Computed values

Calculations on DyAl3 [R-3m] with DFT (r2SCAN) yield a Dy 5d orbital occupancy per atom of 2.6, a mean energy of the filled dysprosium 5d states measured from the Fermi level of -2.32 eV, an Al 3p orbital occupancy per atom of 2.0 and a mean energy of the filled aluminum 3p states measured from the Fermi level of -3.23 eV.
Calculations on La2Pt4Al3 [Cmce] with DFT (r2SCAN) yield a La 5d orbital occupancy per atom of 2.2, a mean energy of the filled lanthanum 5d states measured from the Fermi level of -3.16 eV, a La 4f orbital occupancy per atom of 0.2, a mean energy of the filled lanthanum 4f states measured from the Fermi level of -2.55 eV, a Pt 5d orbital occupancy per atom of 9.0 and a mean energy of the filled platinum 5d states measured from the Fermi level of -3.84 eV.
With DFT (r2SCAN), we obtain for K3MoO4F [Pnma] a F 2p orbital occupancy per atom of 5.9 and an occupied F 2p band center relative to the valence band maximum of -0.59 eV.
With DFT (r2SCAN), we obtain for La6Cu8P8O3 [C222] a P 3p orbital occupancy per atom of 3.9, a mean energy of the filled phosphorus 3p states measured from the Fermi level of -3.95 eV, an O 2p orbital occupancy per atom of 4.7 and a mean energy of the filled oxygen 2p states measured from the Fermi level of -4.30 eV.
With DFT (r2SCAN), we obtain for YSc2Zn2 [Cmcm] an Y 4d orbital occupancy per atom of 2.6, a mean energy of the filled yttrium 4d states measured from the Fermi level of -1.59 eV, a Sc 3d orbital occupancy per atom of 2.0, a mean energy of the filled scandium 3d states measured from the Fermi level of -1.15 eV, a Zn 3d orbital occupancy per atom of 9.9 and a mean energy of the filled zinc 3d states measured from the Fermi level of -7.21 eV.
Calculations on Ba2RuPtP [P4/nmm] with r2SCAN+rVV10 yield a Ba 5p orbital occupancy per atom of 6.0, a mean energy of the filled barium 5p states measured from the Fermi level of -13.81 eV, a Ru 4d orbital occupancy per atom of 7.6, a mean energy of the filled ruthenium 4d states measured from the Fermi level of -2.86 eV, a Pt 5d orbital occupancy per atom of 9.5 and a mean energy of the filled platinum 5d states measured from the Fermi level of -2.93 eV.
With DFT (r2SCAN), we obtain for Zr6Zn23Si [Fm-3m] a Zr 4d orbital occupancy per atom of 3.8, a mean energy of the filled zirconium 4d states measured from the Fermi level of -2.26 eV, a Zn 3d orbital occupancy per atom of 10, a mean energy of the filled zinc 3d states measured from the Fermi level of -7.91 eV, a Si 3p orbital occupancy per atom of 3.0 and a mean energy of the filled silicon 3p states measured from the Fermi level of -3.05 eV.
With r2SCAN+rVV10, we obtain for Ta2PtSe6 [C2/m] a Pt 5d orbital occupancy per atom of 8.4, a mean energy of the filled platinum 5d states measured from the Fermi level of -4.06 eV, a Ta 5d orbital occupancy per atom of 3.8, a Se 4p orbital occupancy per atom of 4.3 and a mean energy of the filled selenium 4p states measured from the Fermi level of -3.41 eV.
Calculations on CaBi2O4 [Imma] with DFT (r2SCAN) yield a Bi 6s orbital occupancy per atom of 1.8, an occupied Bi 6s band center relative to the valence band maximum of -8.96 eV, a Bi 6p orbital occupancy per atom of 1.4, an occupied Bi 6p band center relative to the valence band maximum of -4.32 eV, an O 2p orbital occupancy per atom of 5.1 and an occupied O 2p band center relative to the valence band maximum of -3.08 eV.
Calculations on Ba6EuCl2F12 [P-6] with DFT (r2SCAN) yield a Ba 5p orbital occupancy per atom of 5.9, an occupied Ba 5p band center relative to the valence band maximum of -14.44 eV, a Eu 5d orbital occupancy per atom of 0.6, an occupied Eu 5d band center relative to the valence band maximum of -7.31 eV, a Eu 4f orbital occupancy per atom of 7.0 and an occupied Eu 4f band center relative to the valence band maximum of -0.05 eV.
Calculations on C4H9FNO3P [P212121] with r2SCAN+rVV10 yield a C 2p orbital occupancy per atom of 2.8, an occupied C 2p band center relative to the valence band maximum of -4.59 eV, a H 1s orbital occupancy per atom of 0.6, an occupied H 1s band center relative to the valence band maximum of -5.09 eV, a P 3p orbital occupancy per atom of 1.3 and an occupied P 3p band center relative to the valence band maximum of -4.65 eV.
With r2SCAN+rVV10, we obtain for Rh2Te2IBr [Cm] an I 5p orbital occupancy per atom of 5.1, an occupied I 5p band center relative to the valence band maximum of -3.42 eV, a Br 4p orbital occupancy per atom of 5.4 and an occupied Br 4p band center relative to the valence band maximum of -3.71 eV.
With DFT (r2SCAN), we obtain for Heusler Co2MnGa [Fm-3m] a Co 3d orbital occupancy per atom of 7.9, a mean energy of the filled cobalt 3d states measured from the Fermi level of -1.63 eV, a Mn 3d orbital occupancy per atom of 5.7, a mean energy of the filled manganese 3d states measured from the Fermi level of -2.16 eV, a Ga 4s orbital occupancy per atom of 1.2 and a mean energy of the filled gallium 4s states measured from the Fermi level of -7.47 eV.
Calculations on MgIrGe [Pnma] with DFT (r2SCAN) yield an Ir 5d orbital occupancy per atom of 8.3, a mean energy of the filled iridium 5d states measured from the Fermi level of -3.09 eV, a Ge 4s orbital occupancy per atom of 1.5, a mean energy of the filled germanium 4s states measured from the Fermi level of -9.65 eV, a Ge 4p orbital occupancy per atom of 3.3 and a mean energy of the filled germanium 4p states measured from the Fermi level of -4.20 eV.
With DFT (r2SCAN), we obtain for BaScGa2 [P4/mmm] a Ba 5p orbital occupancy per atom of 5.9, a mean energy of the filled barium 5p states measured from the Fermi level of -14.12 eV, a Sc 3d orbital occupancy per atom of 1.8, a mean energy of the filled scandium 3d states measured from the Fermi level of -1.77 eV, a Ga 4s orbital occupancy per atom of 1.4 and a mean energy of the filled gallium 4s states measured from the Fermi level of -5.98 eV.
Calculations on LaAuIn4 [Cmcm] with DFT (r2SCAN) yield a La 5d orbital occupancy per atom of 2.2, a mean energy of the filled lanthanum 5d states measured from the Fermi level of -2.37 eV, a La 4f orbital occupancy per atom of 0.2, a mean energy of the filled lanthanum 4f states measured from the Fermi level of -1.22 eV, an Au 5d orbital occupancy per atom of 9.5 and a mean energy of the filled gold 5d states measured from the Fermi level of -5.50 eV.